* production of SiH3⁻ plus TaCl4 by dissociative attachment of a free electron to vapor-phase Ta(SiH3)Cl4: ωB97M-V//ωB97X-D3(BJ) (remark: not checked against measurements) thermochemical threshold energy at 0 K 0.41 eV
* Ir⁻ + C2H4 channel in DEA to Ir(C2H4) in the gas phase: ωB97M-V//ωB97X-D3(BJ) (remark: not checked against measurements) thermochemical threshold energy at 0 K 0.51 eV
* the gas-phase dissociative electron attachment e⁻ + AsH2(OSiMe3) → AsH2⁻ + OSiMe3: CCSD(T)//ωB97X-D3(BJ) (remark: not checked against measurements) thermochemical threshold energy at 0 K 2.28 eV
* the gas-phase dissociative electron attachment e⁻ + MoPhF5 → MoPhF4⁻ + F: r2SCAN-D4//ωB97X-D3(BJ) (remark: not checked against measurements) thermochemical threshold energy at 0 K 0.85 eV
* ionizing electron–RhF2(NH2) collision in the gas phase that yields the RhF2 cation, a neutral NH2 fragment and 2 free electrons: B2GP-PLYP-D3(BJ)//ωB97X-D3(BJ) (remark: not checked against measurements; a ground state's spin is unsure) thermochemical threshold energy at 0 K 12.61 eV
* gas-phase dissociative electron attachment e⁻ + Mo(NtBu)2Br → Mo(NtBu)Br + NtBu⁻: PBE0-D3(BJ)//ωB97X-D3(BJ) (remark: not checked against measurements) thermochemical threshold energy at 0 K 4.09 eV
* gas-phase dissociative ionization e⁻ + IrCp(C2H4)(CO) → Ir(C2H4)(CO) + Cp⁺ + 2 e⁻: PBE0-D3(BJ)//ωB97X-D3(BJ) (remark: not checked against measurements) thermochemical threshold energy at 0 K 12.41 eV
* the gas-phase ion-pair formation e⁻ + Al(tBu) → Al⁺ + tBu⁻ + e⁻: B2GP-PLYP-D3(BJ)//ωB97X-D3(BJ) (remark: not checked against measurements) thermochemical threshold energy at 0 K 8.46 eV
* gas-phase dissociative electron attachment e⁻ + AcOEt → CH3CH2OCO + CH3⁻, parent molecule: ethyl acetate: CCSD(T)//ωB97X-D3(BJ) (remark: not checked against measurements) thermochemical threshold energy at 0 K 3.93 eV
* electron-attachment-induced cleavage of vapor-phase AsOF3 into neutral AsOF2 and the atomic fluorine anion: CCSD(T)//ωB97X-D3(BJ) (remark: not checked against measurements) thermochemical threshold energy at 0 K 1.26 eV
* gas-phase dissociative electron attachment e⁻ + GeMe3I → GeMe2I + CH3⁻: r2SCAN-D4//ωB97X-D3(BJ) (remark: not checked against measurements) thermochemical threshold energy at 0 K 3.18 eV
* gas-phase dissociative ionization e⁻ + BF3(NHMe2) → BF2(NHMe2) + F⁺ + 2 e⁻: ωB97M-V//ωB97X-D3(BJ) (remark: not checked against measurements) thermochemical threshold energy at 0 K 24.88 eV
* gas-phase dissociative ionization e⁻ + GeCl3(dmae) → GeCl3 + dmae⁺ (rearranged) + 2 e⁻, dmae: 2-dimethylaminoethoxo: PBE0-D3(BJ)//ωB97X-D3(BJ) (remark: not checked against measurements) thermochemical threshold energy at 0 K 8.55 eV
* gas-phase dissociative ionization e⁻ + SnMe3(SiCl3) → SnMe3⁺ + SiCl3 + 2 e⁻: PBE0-D3(BJ)//ωB97X-D3(BJ) (remark: not checked against measurements) thermochemical threshold energy at 0 K 9.25 eV
* electron-impact fragmentation of InH(OH2) gas into the anion InH⁻ and the cation H2O⁺: ωB97M-V//ωB97X-D3(BJ) (remark: not checked against measurements) thermochemical threshold energy at 0 K 12.48 eV
* gas-phase ion-pair formation e⁻ + ScEtCl2 → ScEtCl⁺ (rearranged) + Cl⁻ + e⁻: PBE0-D3(BJ)//ωB97X-D3(BJ) (remark: not checked against measurements) thermochemical threshold energy at 0 K 7.93 eV
* N2⁺ + Ag + 2e⁻ fragmentation channel of gas-phase Ag(N2) under electron ionization: B2GP-PLYP-D3(BJ)//ωB97X-D3(BJ) (remark: not checked against measurements) thermochemical threshold energy at 0 K 15.58 eV
* gas-phase ion-pair formation e⁻ + InH2(OMe) → InH(OMe)⁺ + H⁻ + e⁻: B2GP-PLYP-D3(BJ)//ωB97X-D3(BJ) (remark: not checked against measurements) thermochemical threshold energy at 0 K 9.28 eV
* gas-phase dissociative ionization e⁻ + AsCl2(OEt) → AsCl(OEt) + Cl⁺ + 2 e⁻: r2SCAN-D4//ωB97X-D3(BJ) (remark: not checked against measurements) thermochemical threshold energy at 0 K 16.44 eV
* gas-phase ion-pair formation e⁻ + Si(O)MeF → SiOF⁻ + CH3⁺ + e⁻: r2SCAN-D4//ωB97X-D3(BJ) (remark: not checked against measurements) thermochemical threshold energy at 0 K 10.95 eV
* gas-phase dissociative ionization e⁻ + HfCpF2 → HfCpF⁺ + F + 2 e⁻: PBE0-D3(BJ)//ωB97X-D3(BJ) (remark: not checked against measurements) thermochemical threshold energy at 0 K 13.08 eV
* gas-phase dissociative ionization e⁻ + AlCl3(py) → AlCl3 + pyridine⁺ + 2 e⁻, py: pyridine: ωB97M-V//ωB97X-D3(BJ) (remark: not checked against measurements) thermochemical threshold energy at 0 K 10.86 eV
* electron-impact fragmentation of AgCl(NH3) gas into the anion AgCl⁻ and the cation NH3⁺: ωB97M-V//ωB97X-D3(BJ) (remark: not checked against measurements) thermochemical threshold energy at 0 K 9.90 eV
* the gas-phase ion-pair formation e⁻ + GaFCl2 → GaFCl⁺ + Cl⁻ + e⁻: r2SCAN-D4//ωB97X-D3(BJ) (remark: not checked against measurements) thermochemical threshold energy at 0 K 9.27 eV